Simulation summary

* ZrNbC$_{2}$ (11$\bar{2}$0) surface (R$\bar{3}$m), thickness t = 8.1 Å: PBE surface energy σ 3.1 J/m2
* CeFeSi (100) surface (P4/nmm), thickness t = 4.0 Å: PBE mean NN distance 2.188 Å, z$_{max}$ − z$_{min}$ of the slab's atomic positions 2.202 Å, smallest interatomic separation 2.144 Å